Calculated properties

Within r²SCAN, Ca2TiMn2O8 (space group C2/m) (remark: doubtful: it includes the strain energy of another functional's geometry) is found to have an energy of mixing from Ca2Mn3O8 and Ca2Ti3O8 in the C2/m structure of 21.61 meV/atom.